First-principles data

formula, space group, system, method, remark, result
Si(001) surface with a 2×1 surface unit cell and H termination, -, "reaction H* + H* → H2(g) (recombinative desorption) at the two atoms of one dimer (Si-H and Si-H), 2.36 nm² cell", transition-state theory on HSE06-D3(BJ)//r2SCAN+rVV10 with a CCSD(T) cluster correction, r2SCAN+rVV10 missed its lab check on barriers, log10 of the rate constant of crossing the barrier in s⁻¹ (400 °C) -7.7; log10 of the rate constant of crossing the barrier in s⁻¹ (600 °C) -2.8; log10 of the rate constant of crossing the barrier in s⁻¹ (800 °C) 0.2; log10 of the rate constant of crossing the barrier in s⁻¹ (1000 °C) 2.3
AlN(0001) with 3/4 ML NH2 and 1/4 ML NH3 on the top-layer Al atoms, -, "reaction BuPO3H2 → PC4H10O3* + H* (BuPO3H2 = butylphosphonic acid), 1.00 nm² cell", HSE06-D3(BJ)//r2SCAN+rVV10, not checked against measurements; the polar slab has an unscreened field, reaction energy (from the separated reactants to the adsorbed products) -1.59 eV
acac overlayer on the (111) face of copper, -, "1.41 nm² cell, acac: acetylacetonate", r2SCAN+rVV10//rev-vdW-DF2, not checked against measurements, "mean formation energy per adsorbate (5.0 per nm², against CH4(g), H2O(g) and H2(g)) 5.89 eV"
ZrO2, Pca21, Pd on Zr's site, G₀W₀@r2SCAN + r2SCAN relaxation energies, less sure for a partly filled d or f shell; a lower state may be missing; the carriers may be the host's own; a charge may not be stable; the host's gap may be too narrow; not converged with the cell's size; not checked against measurements, transition level above valence band (+2/+1) 0.24 eV
the reactant complex of the gas-phase oxidative addition MoBr4 + Si2H6 → Mo(SiH3)2Br4, -, triplet, ωB97X-D3(BJ), -, entropy at 298 K and 1 bar relative to the separated reactants -142.2 J/(mol K); Mo-H distance (additional bond between the two reactants) 1.96 Å; Mo-H Mayer bond order (additional bond between the two reactants) 0.25; total Hirshfeld charge on the first reactant's atoms -0.01 e; net spin population on the first reactant's atoms 1.97
4H-SiC, -, "lanthanum substitutional on carbon, on the 2b site with 4 Si neighbours at a mean 1.88 Å, with the pure elements as reservoirs", HSE06, an unsure finite-size correction; a hybrid suits this metal reservoir poorly; not checked against measurements, formation energy with Fermi level at valence band top (charge +5) 7.13 eV
amorphous InGaZnO4 of low density (5.24 g/cm³), -, "Ga atom (bonded to 4 O at 1.79 to 1.90 Å) (the higher in coupling of 2 such), defect-free, quenched sample 3", LAK on r2SCAN geometries, such values missed their lab check; a learned potential made the glass, quadrupole coupling C_Q of ⁷¹Ga 15.2 MHz
H substituting for O in an orthorhombic Hf0.5Zr0.5O2 capacitor with W(001) electrodes, -, "1.9 Å from the electrode's outer plane at interface 1, at a site bonded to 2 Hf + 1 W, 7.5×10¹³ per cm²", HSE06, one site in one model, number of Bader electrons that the electrode gains from the defect 0.34; Bader charge of the H atom -0.66 e
the gas-phase dissociation TiCl3(OCH2CF3) → TiCl3 + OCH2CF3, -, -, r2SCAN-D4//ωB97X-D3(BJ), not checked against measurements, bond dissociation energy at 0 K 4.13 eV
(10-10)-oriented wurtzite ZnO with 0.7 HF/nm² adsorbed on a previously adsorbate-free surface, -, "reaction HF(g) → HF(surface, split or whole), 1.34 nm² cell", RPBE//r2SCAN+rVV10, not checked against measurements, mean reaction energy (from zero up to this coverage) -1.09 eV
gaseous MoOCl(NEtMe), -, name: chloro(ethylmethylamido)oxomolybdenum, binary-encounter-Bethe (BEB) theory on Hartree-Fock orbitals with an ωB97M-V threshold, not checked against measurements; its ionization threshold is unsure; Hartree-Fock's electronic state may differ from DFT's; a ground state's spin is unsure, total electron-impact ionization cross section at 50 eV 16.7 Å²; total electron-impact ionization cross section at 70 eV 18.0 Å²; total electron-impact ionization cross section at 100 eV 17.8 Å²; total electron-impact ionization cross section at 200 eV 14.5 Å²; total electron-impact ionization cross section at 500 eV 8.64 Å²; total electron-impact ionization cross section at 1000 eV 5.28 Å²
amorphous oxide with a metal composition of In:Ga:Zn = 10:1:1, -, "In atom (with a share of the trapped electrons; neighbours O at 2.13, 2.14 and 2.19 Å; nearest metal In at 3.00 Å; 2.39 Å from the defect) at interstitial H (charge -1; as a hydroxyl; nearest metals In at 2.4 Å, In at 2.5 Å, In at 2.6 Å, In at 2.7 Å and In at 2.9 Å)", r2SCAN ΔSCF, "not checked against measurements; a learned potential made the glass; the structure isn't a minimum in HSE06; it may ionize in a larger cell; metals trap two of the electrons, and in HSE06 such forms are almost never as stable as charge +1; includes a lasting rearrangement of the glass; without the cell's charged background, about 0.2 eV higher per unit of positive charge", core-level In 3d binding-energy shift (relative to its element's mean in the defect-free film) -0.22 eV
the reaction SiBr2CH3* → CH3* + SiBr2* on Si-terminated Mo3Si(110), -, -, RPBE//rev-vdW-DF2, -, activation barrier from the adsorbed reactant 1.20 eV
beta-Si3N4, P63/m, "complex of a titanium substitutional on silicon and a hydrogen interstitial defect, charge +1, C1 symmetry, local vibrational mode: the highest of 4, mainly a stretch of N-H", r2SCAN, -, share of the mode's kinetic energy (on the defect's H) 0.93; share of the mode's kinetic energy (on an N 1.07 Å from the defect's H) 0.07; angle of the motion from the c axis (for the defect's H) 6 degrees
"non-polar orthorhombic (Pbcn) HfO2 with Al on 12.5% of the cation sites and compensating vacancies on 3.12% of the O sites, with the dopants filling adjacent cation planes in turn, normal to the polar phase's c axis", -, "stress-free, Hf28Al4O62 cell", HSE06 on r2SCAN+rVV10 geometries, not checked against measurements, energy relative to the polar Pca21 phase -4.9 meV per formula unit
HCOOH* dissociation to CHOH* and O* on the PhEt-covered Mo(110) surface (1.7 PhEt/nm²), -, "1.75 nm² cell, PhEt: ethylbenzene", r2SCAN+rVV10//rev-vdW-DF2, the same calculation in rev-vdW-DF2 missed its lab check on clean surfaces' barriers; the search may have missed a lower arrangement of the layer, activation barrier from the adsorbed reactant 0.56 eV; reverse activation barrier from the separately adsorbed products 1.70 eV